First-principles data

compound & space group & method & remark & effective mass of electrons [m_0] \\
\hline
titanium orthosilicate & I-4m2 & mTASK & doubtful & 3.69 \\
YAuO2 & R-3m & r2SCAN meta-GGA & - & 0.42 \\